Crystal	Symmetry	Method	Volume [Å³/atom]
Au₅W	#65	TM	16.9
Au₂GeSe₄Zn	#31	PET-OMAD-S (machine-learned potential)	23.7